Computed values

Within r2SCAN+rVV10, AlN (wurtzite), Zn content 8.33% and Zr content 8.33% of cation sites ((0001) film, +3% biaxial strain, one Al40Zn4Zr4N48 SQS, lowest-barrier unconstrained switching path found, 48 f.u.) (remark: not checked against measurements) is found to have a switching barrier of 67.5 meV per formula unit. Sc-doped polar orthorhombic HfO2 (Pca2₁) with Sc on 12.5% of cation sites and charge-compensating vacancies on 3.12% of O sites (uniform switching through the tetragonal structure, (111) film, ε_biax = -2%, one quasirandom Hf28Sc4O62 cell) was studied in DFT (PBEsol) (remark: not checked against measurements; includes an atom's hop to another site; the tetragonal structure is distorted), where its switching barrier equals 51.3 meV per formula unit, its energy of the reversed state relative to the start, with the dopants left in place equals 17.1 meV per formula unit and its spontaneous polarization (half the charge switched along c) equals 52.6 μC/cm². Within DFT (PBEsol), polar orthorhombic Hf0.75Zr0.25O2 (space group 29) with a cation-site Ti fraction of 3.12% (cell relaxed to zero stress, single Hf23Zr8TiO64 SQS, all units switched together via the tetragonal structure) (remark: not checked against measurements) is found to have a switching barrier of 62.6 meV per formula unit, an energy of the reversed state relative to the start, with the dopants left in place of -0.7 meV per formula unit and a spontaneous polarization (half the charge switched along c) of 54.4 μC/cm². polar orthorhombic (Pca21) Hf0.5Zr0.5O2 with Ca on 6.25% of the cation sites and compensating vacancies on 3.12% of the O sites ((001) film at +2% biaxial strain, one quasi-random Hf15Zr15Ca2O62 cell, uniform polarization reversal with the polar and spacer layers swapping roles) was studied in DFT (PBEsol) (remark: not checked against measurements), where its switching barrier equals 31.7 meV per formula unit, its energy of the reversed state relative to the start, with the dopants left in place equals 30.0 meV per formula unit and its spontaneous polarization (half the charge switched along c) equals 38.8 μC/cm². Within r2SCAN meta-GGA, wurtzite AlN with Zn on 8.33% of the cation sites and Ti on 8.33% of the cation sites ((0001) film at +1% biaxial strain, one quasi-random Al40Zn4Ti4N48 cell, lowest unconstrained path found for polarization reversal in 48 formula units) (remark: not checked against measurements) is found to have a switching barrier of 74.3 meV per formula unit. Within r2SCAN+rVV10, the polar Pca2₁ phase of HfO2 with 12.5 cat.% La and compensating vacancies on 3.12% of O sites, the La filling adjacent cation planes perpendicular to b in turn (unclamped Hf28La4O62 supercell, homogeneous polarization inversion that interconverts the polar and nonpolar layers) (remark: not checked against measurements; the band's highest image may be no saddle) is found to have a switching barrier of 88.9 meV per formula unit. Within DFT (PBEsol), Al,P-codoped polar orthorhombic HfO2 (Pca2₁) with 3.12% Al and 3.12% P on the cation sites (cell relaxed to zero stress, single Hf30AlPO64 SQS, all units switched together via the tetragonal structure) (remark: not checked against measurements; a more distorted form of the stress-free polar phase is lower; the tetragonal structure is distorted) is found to have a switching barrier of 46.5 meV per formula unit, an energy of the reversed state relative to the start, with the dopants left in place of -8.0 meV per formula unit and a spontaneous polarization (half the charge switched along c) of 45.3 μC/cm². Within r2SCAN+rVV10, wurtzite ZnS with Ca on 8.33% of the cation sites (stress-free, one quasi-random Zn44Ca4S48 cell, lowest unconstrained path found for polarization reversal in 48 formula units) (remark: not checked against measurements) is found to have a switching barrier of 73.5 meV per formula unit. Within r2SCAN meta-GGA, AlN (wurtzite), Ca content 8.33% and Sn content 8.33% of cation sites (unstressed, one Al40Ca4Sn4N48 SQS, uniform polarity inversion across the flat-layer hexagonal state) (remark: not checked against measurements) is found to have a switching barrier of 251.9 meV per formula unit, an energy of the reversed state relative to the start, with the dopants left in place of 6.3 meV per formula unit and a spontaneous polarization (half the charge switched along c) of 126.8 μC/cm². Within DFT (PBEsol), AlN (wurtzite), Zn content 25% and Ge content 25% of cation sites (fully relaxed, one Al24Zn12Ge12N48 SQS, lowest unconstrained polarization switching pathway found for 48 f.u.) (remark: not checked against measurements) is found to have a switching barrier of 99.2 meV per formula unit. Within DFT (PBEsol), orthorhombic Pca2₁ Hf0.5Zr0.5O2 ((101) film, -2% biaxial strain, Hf16Zr16O64 SQS cell, homogeneous polarization switching via Pbcm with O crossing the cation planes) (remark: not checked against measurements) is found to have a switching barrier of 130.6 meV per formula unit and a spontaneous polarization (half the charge switched along c) of 65.3 μC/cm². Hf0.5Zr0.5O2:(Al,F) in the polar Pca2₁ phase, 6.25% cation-site Al and 3.12% anion-site F (zero pressure, single Hf15Zr15Al2O62F2 SQS realization, uniform (no nucleation or domain walls) switching via Pbcm with through-plane O displacement past the cations) was studied in DFT (PBEsol) (remark: not checked against measurements), where its switching barrier equals 139.3 meV per formula unit, its energy of the reversed state relative to the start, with the dopants left in place equals 2.2 meV per formula unit and its spontaneous polarization (half the charge switched along c) equals 71.2 μC/cm². ZrO2:(La,Cl) in the polar Pca2₁ phase, 6.25% cation-site La and 3.12% anion-site Cl (zero pressure, single Zr30La2O62Cl2 SQS realization, uniform (no nucleation or domain walls) switching via Pbcm with through-plane O displacement past the cations) was studied in DFT-LDA (remark: not checked against measurements), where its switching barrier equals 107.3 meV per formula unit, its energy of the reversed state relative to the start, with the dopants left in place equals 24.6 meV per formula unit and its spontaneous polarization (half the charge switched along c) equals 61.4 μC/cm². Within HSE06 on r2SCAN+rVV10 geometries, Gd-doped polar orthorhombic HfO2 (Pca2₁) with Gd on 6.25% of cation sites and charge-compensating vacancies on 1.56% of O sites ((111) film, +3% biaxial strain, one Hf30Gd2O63 SQS, lowest-barrier unconstrained switching path found, 32 f.u.) (remark: not checked against measurements) is found to have a switching barrier of 24.5 meV per formula unit. Within DFT (PBEsol), wurtzite Al0.75Sc0.25N doped with Si (6.25% of cation sites), charge-compensated by cation vacancies (2.08% of cation sites) ((0001) film, 0% biaxial strain, one Al32Sc12Si3N48 SQS, lowest-barrier unconstrained switching path found, 48 f.u.) (remark: not checked against measurements) is found to have a switching barrier of 67.3 meV per formula unit. Within HSE06 on r2SCAN+rVV10 geometries, wurtzite ZnO doped with 25% Ca on the cation sites ((0001) film, +2% biaxial strain, one Zn36Ca12O48 SQS, lowest-barrier unconstrained switching path found, 48 f.u.) (remark: not checked against measurements) is found to have a switching barrier of 34.8 meV per formula unit.